crystal; space group; case; functional; remark; CBM effective mass [m_e]
GeTi₂O₆; C2; -; PBE; doubtful; 1.68
SrAl2HfO6; P4/mmm; -; r2SCAN+rVV10; -; 0.59
periclase (MgO); -; -; r2SCAN+D3(BJ); -; 0.37
Mg5MnSe2Te4; Cm; -; PBE; -; 1.40
SnWO₅; Pmc2₁; -; PBE; -; 0.76
ZrSn3S8; R-3m; -; RPBE; -; 0.19
GeHf₂O₆; C222; -; r2SCAN; -; 0.62
ZrGeO₄; P4̄m2; at 6 GPa; GLLB-SC; -; 0.34
GeSi₇; Amm2; +1% biaxial strain in the (100) plane, other dimensions held; GFN1-xTB (tight binding); doubtful: the gap is so narrow that the bands may be inverted; 0.29
La3YSc4O12; Im-3m; -; PBEsol; -; 0.61
BaSrHf₂O₆; Fm3̄m; -; WC; -; 0.45
Ruddlesden–Popper Na₂La₂Ti₃O₁₀; -; +4.5% biaxial strain in the (001) plane; PBEsol; -; 0.65
Zn₃SeTe₂; P3m1; -; mBJ; -; 0.21
LiGaO2; Pna21; +1% biaxial strain in the (010) plane, other dimensions held; PBE; -; 0.40
Li₂BaSrH₆; P4/mmm; -; PBEsol; -; 0.37
InAlSb₂; R3m; +0.75% biaxial strain in the (0001) plane; PBEsol; -; 0.03